Simulation summary

Task: estimate the DFT (r2SCAN) result for ordered Cs$_{0.5}$K$_{0.5}$ClO$_{4}$ (space group R$\bar{3}$m, no. 166) (remark: without LO-TO splitting).
Answer: top optical phonon 1143 cm⁻¹

Q: What does DFT (r2SCAN) give for CaTaO2N (space group Pmc21) (remark: signs depend on the cell's orientation)?
A: The piezoelectric strain coefficient (d15) is 7.4 pC/N, the piezoelectric strain coefficient (d24) is 28.3 pC/N, the piezoelectric strain coefficient (d31) is -5.7 pC/N, the piezoelectric strain coefficient (d32) is 10.7 pC/N and the piezoelectric strain coefficient (d33) is 17.5 pC/N.

Q: What does r2SCAN+U and HSE06 give for BaTm$_{2}$NiO$_{5}$ (space group Pnma, no. 62)?
A: The strongest infrared line is 324 cm-1, the strongest infrared line's intensity is 935 km/mol, the total infrared intensity is 6355 km/mol and the highest polar longitudinal frequency is 621 cm-1.

Q: What does DFT (r2SCAN) give for Cu$_{3}$AsSe$_{2}$S$_{2}$ (space group C2, no. 5)?
A: The rms displacement along one axis at 298 K (Cu) is 0.124 Å, the rms displacement along one axis at 298 K (As) is 0.090 Å, the rms displacement along one axis at 298 K (Se) is 0.100 Å and the rms displacement along one axis at 298 K (S) is 0.100 Å.